* Li10MnFeN4 (space group P6/mmm): r²SCAN (remark: the magnetic order is undecided) largest atomic moment 3.29 μB, magnetisation 0.47 T, size of the spin polarisation at Fermi level 77 %, lead of parallel spins over the best other order 1 meV per magnetic atom
* Co3Rh (space group P6_3/mmc): r²SCAN largest atomic moment 2.03 μB, magnetisation 1.61 T, size of the spin polarisation at Fermi level 63 %, lead of parallel spins over the best other order 117 meV per magnetic atom